Q: What does GGA-PBEsol give for a two-dimensional crystal of molybdenum(IV) oxide?
A: The average in-plane Young's modulus of the sheet is 216.8 N/m.

Task: estimate the GGA-PBEsol result for a sheet of PbSe (-1% uniaxial strain in its plane, at right angles to a shortest lattice vector).
Answer: calculated VBM–CBM gap 1.0 eV